Simulation summary

Formula	Space group	Case	Theory	Remark	Result
elementary step SiCl₃CH₃* + * → CH₃* + SiCl₃* on Si-terminated Mo₃Si(110)	-	-	rev-vdW-DF2	this method missed its lab check; only an estimate, as no saddle converged; further bonds break past the saddle	Ea from the adsorbed reactant 1.32 eV; apparent activation energy relative to the gas-phase reactant 0.84 eV
W(CO)₆ on Si(100)-(2×1) bearing a NH₂–H pair on every dimer in the same-side (non-alternating) arrangement along the row	-	coverage 0.85 per nm², intact	r2SCAN+rVV10	-	Bader charge on the adsorbate (net, positive for electron loss) -0.07 e; shift in the local vacuum level above the surface upon adsorption 0.04 eV
vacancy-compensated Ca-doped Pca2₁ Hf₀.₅Zr₀.₅O₂, Ca on 6.25% of cation sites and vacancies on 3.12% of O sites	-	stress-free, one quasi-random Hf15Zr15Ca2O62 cell, lowest unconstrained path found for polarization reversal in 32 formula units	DFT-PBEsol	not checked against measurements	activation barrier for ferroelectric switching 28.5 meV per formula unit
wurtzite AlN co-doped with Ca (16.7% of cation sites) and Si (16.7% of cation sites)	-	(0001) film at -3% biaxial strain, one quasi-random Al32Ca8Si8N48 cell	r2SCAN+rVV10	this method missed its lab check	εxx^∞ (x ⊥ c) 4.45; ion-clamped dielectric constant parallel to c 4.66
the aqueous cleavage of the Si-O bond of Si(OH)F2-OSiH3 (a cluster model of SiO2) by NH2OH (by its O)	-	3 further explicit waters, etchant at 1 mol/L, associative path	PBE0-D3(BJ)/SMD//B3LYP-D4	this method missed its lab check	free energy of activation ΔG_act (25 °C, max. rise from reactants or any prior minimum, even off-path) 65.7 kJ mol⁻¹; per-bond log10 TST rate (rate in s⁻¹) for 1 M etchant at T = 25 °C 1.3
180° wall between polar domains on the (101̄0) plane of wurtzite Zn₀.₈₃₃Cd₀.₁₆₇O	-	the zigzag inversion boundary IDB*, one random arrangement of 216 sites	HSE06 on r2SCAN+rVV10 geometries	not checked against measurements	domain wall energy density 128 mJ/m²; mean energy barrier for one-step propagation of a planar domain wall 233 mJ/m²
P-site-doped InP (F-43m) with 3.1×10²⁰ C atoms per cm³ (1.56% of that sublattice)	-	periodic array of neutral dopants, at the undoped r2SCAN+rVV10 lattice, no spin-orbit coupling	DFT-r2SCAN	the same calculation in HSE06 missed its lab check	theoretical hole-induced band gap change in the pristine host (jellium model, equal carrier density) 0.006 eV; increase in the absorption threshold energy on adding the same number of holes to the undoped host in jellium 0.219 eV; optical effective mass of the undoped host with the same number of holes in a jellium background 0.497 m0; unscreened ħω_p (undoped host, same hole concentration in jellium) 0.922 eV
2H-WS₂ (P63/mmc) substitutionally doped with chlorine to 7.7×10²⁰ cm⁻³ (2.08% of the sulfur sites)	-	bulk layered crystal, periodic array of neutral dopants, at the undoped r2SCAN+rVV10 lattice, no spin-orbit coupling	r2SCAN on r2SCAN+rVV10 geometries	not checked against measurements	electron–dopant scattering potential (rms matrix element × cell volume) for states 0.66 Å⁻¹ apart and 0.00 eV from the band edge 45 eV Å³
gaseous La(OH)⁻	-	doublet, anion of: hydroxolanthanum	ωB97X-D3(BJ)	-	interatomic distance d(La-O) 2.180 angstrom
TiGe2	Fddd	slip by [010] on (101), between atomic planes 1.03 Å apart, axes b < a < c	PBEsol on r2SCAN geometries	not checked against measurements	unstable stacking fault energy γ_usf with in-plane relaxation also allowed 1804 mJ/m²
RuF adsorbed on O-precovered Ru(0001) with 3.9 O atoms per nm²	-	1.02 nm² cell	rev-vdW-DF2	-	Bader charge on the adsorbate (net) -0.14 e; change in work function due to adsorption 0.65 eV; upper end of the adsorbate's harmonic vibrational spectrum 620 cm-1
gaseous TeH(OSiMe3)	-	name: hydrido(trimethylsiloxo)tellurium	ωB97X-D3(BJ)	-	distance from central Te to ligand H 1.660 angstrom; interatomic distance d(Te-O) 1.945 angstrom; H-Te-O bond angle 95 degrees
TiN(100) (clean surface)	-	Mo(C6H6)2 adsorbed on a full inhibitor layer of acetic acid (bound by AcOH → C2H3O2* + ½ H2; 5.6 per nm²), 1.78 nm² cell	transition-state theory on rev-vdW-DF2//r2SCAN+rVV10	not checked against measurements; a structure isn't fully relaxed; with estimated vibrations	log10 of the rate constant for non-dissociative desorption in s⁻¹ at 150 °C 12.6
second transition state in the aqueous cleavage of the Si-O bond of Si(OH)2-O in the ring Si(OH)2O(SiH2O) (a cluster model of strained SiO2) by H3PO4	-	3 further explicit waters, etchant at 1 mol/L, associative path; at this point: H transfer	ωB97M-V/SMD//B3LYP-D4	a structure keeps a stray imaginary mode	Si-O Wiberg bond order (bond to the leaving group) 0.54; partial charge on the central Si from IAO population analysis 1.87 e; charge of the departing O atom in the intrinsic atomic orbital basis -1.07 e
β-Si3N4(0001) with 6.0 NH2 and 6.0 NH per nm²	-	etch step (*N)2(*NH)GeF + HF(g) → (*N)2GeF2···*NH2 (HF adding across the Ge-N back bond (to *NH); Ge in place of the reacting Si atom), 1.50 nm² cell	HSE06-D3(BJ)//r2SCAN+rVV10 with a CCSD(T) cluster correction	not checked against measurements	adsorption energy E_ads before reaction (negative = exothermic) -0.71 eV; reaction energy ΔEr (product relative to isolated reactants) 0.12 eV
wurtzite GaN co-doped with Be (25% of cation sites) and Si (25% of cation sites)	-	stress-free, one quasi-random Ga24Be12Si12N48 cell, single domain	DFT-HSE06	the same calculation in r2SCAN+rVV10 missed its lab check	piezoelectric strain constant d33 1.6 pm/V; piezoelectric strain constant d31 -0.7 pm/V; piezoelectric strain constant d15 -1.2 pm/V; piezoelectric strain coefficient d33,f of a laterally clamped film, along c 1.25 pm/V
gas-phase dissociative electron attachment e⁻ + c-C3F6 → C3F5⁻ (SMILES F[C]1C(F)(F)C1(F)F) + F	-	parent molecule: hexafluorocyclopropane	CCSD(T)//ωB97X-D3(BJ)	not checked against measurements	0 K thermochemical threshold energy 2.25 eV
SiH2I adsorbed on Si-terminated tetragonal MoSi2(112)	-	-	r2SCAN+rVV10//rev-vdW-DF2	the same calculation in rev-vdW-DF2 missed its lab check	E_f [SiH₄(g)/HI(g)/H₂(g) reference] -1.82 eV
gaseous TeH(OEt)	-	name: ethoxohydridotellurium	binary-encounter-Bethe (BEB) theory on Hartree-Fock orbitals with an ωB97M-V threshold	not checked against measurements	σ_ion (total, electron impact, 10 eV) 0.432 Å²; σ_ion (total, electron impact, 12 eV) 1.04 Å²; σ_ion (total, electron impact, 15 eV) 2.35 Å²; σ_ion (total, electron impact, 20 eV) 4.92 Å²; σ_ion (total, electron impact, 30 eV) 8.58 Å²; σ_ion (total, electron impact, 50 eV) 11.4 Å²
a-In–Ga–Zn–O with cation ratio In:Ga:Zn = 2:1:2	-	O atom (bonded to 1 In and 2 Ga; to 1 In and 3 Ga without the defect; 3.56 Å from the defect) at interstitial H (charge +1; as a hydroxyl; nearest metals Zn at 2.4 Å, In at 2.5 Å, Ga at 2.5 Å, Ga at 2.5 Å and Zn at 2.6 Å)	DFT-r2SCAN	not checked against measurements; a learned potential made the glass; without the cell's charged background, about 0.2 eV higher per unit of positive charge; with the core hole its sign may differ	initial-state O 1s core-level binding energy shift relative to the O average in the defect-free film 0.21 eV; O 1s binding energy shift in the initial-state approximation, relative to the same atom without the defect -0.19 eV
hafnium zirconate	Pc, #7	hydrogen at an interstitial site complexed with oxygen-site carbon, polar orthorhombic phase, Hf and Zr in alternate (001) planes, charge -1, on the O site with 2 Hf at 2.12 to 2.24 Å and 2 Zr at 2.15 to 2.26 Å, atom: C with 1 H at 1.10 Å, 2 Hf at 2.18 to 2.20 Å, 2 Zr at 2.20 to 2.22 Å and 6 O at 2.62 to 2.82 Å, part of the defect	HSE06 ΔSCF on r2SCAN geometries	such values missed their lab check	ΔEB(C 1s) relative to C_O (q = -2) 1.13 eV
a-In–Ga–Zn–O with cation ratio In:Ga:Zn = 4:2:3	-	O atom (bonded to 2 In and 1 Ga at 1.83 to 2.14 Å), defect-free, quenched sample 2	HSE06 on r2SCAN geometries	such values missed their lab check; a learned potential made the glass	¹⁷O C_Q 6.52 MHz
reaction 2 Al(CH3CH(CH2)CH3)3(g) + Ir(C2H4)2Cp(g) → IrAl(s) + AlCp(g) + 6 CH3C(CH2)CH3(g) + 2 C2H4(g) + 3 H2(g)	-	-	rev-vdW-DF2	this method missed its lab check, putting depositions too far uphill	electronic energy change of the reaction, ΔE 2.94 eV; thermodynamic driving force as ΔG of reaction at 200 °C, each gas at 1 bar -4.43 eV; thermodynamic driving force as ΔG of reaction at 300 °C, each gas at 1 bar -5.76 eV; thermodynamic driving force as ΔG of reaction at 400 °C, each gas at 1 bar -7.08 eV
the gas-phase dissociation RuBr2(CO)3⁺ → RuBr(CO)3 + Br⁺	-	-	ωB97M-V//ωB97X-D3(BJ)	not checked against measurements	ΔE of dissociation at 0 K 5.20 eV